RbRuO<sub>2</sub> (space group Cmcm, orthorhombic) was studied in r2SCAN, where its maximum magnetic moment on an individual atom equals 1.60 μ_B, its μ_0M_s equals 0.00 T and its min(E<sub>non</sub>-FM) − E<sub>FM</sub> equals -174 meV per magnetic atom.
ordered Ta<sub>0.25</sub>Nb<sub>0.75</sub>Mn<sub>2</sub>Sn (space group Pm-3m, cubic) was studied in r2SCAN, where its theoretical energy gap equals 0.00 eV.
CaTaWC (space group Amm2, orthorhombic) was studied in r2SCAN, where its maximum magnetic moment on an individual atom equals 0.07 μ_B, its μ_0M_s equals 0.00 T, its magnitude of the spin polarization at the Fermi level equals 10 % and its min(E<sub>non</sub>-FM) − E<sub>FM</sub> equals 22 meV per magnetic atom.
Within r2SCAN+U, MnCrOF<sub>2</sub> (space group P1, triclinic) is found to have a maximum magnetic moment on an individual atom of 4.26 μ_B, a μ_0M_s of 0.00 T and a min(E<sub>non</sub>-FM) − E<sub>FM</sub> of -125 meV per magnetic atom.
BiCdO2Br (space group I4mm) was studied in r2SCAN+rVV10, where its theoretical density equals 7.68 g/cm^3, its energy relative to competing phases equals 45 meV atom⁻¹ and its cohesive energy (E<sub>coh</sub>) equals 3.48 eV atom⁻¹.
Within r2SCAN, PI3 (space group P63) is found to have a formation energy of -0.08 eV atom⁻¹. In experiments on it, the formation enthalpy is -10.9 kcal/mol (hexagonal, 298 K).
Within r2SCAN, InTiN<sub>2</sub> (space group P3, trigonal) is found to have a volume per atom of 12.8 A^3/atom.
Fe<sub>3</sub>MoO<sub>6</sub> (space group R-3, rhombohedral) was studied in r2SCAN+U, where its formation energy equals -1.70 eV atom⁻¹.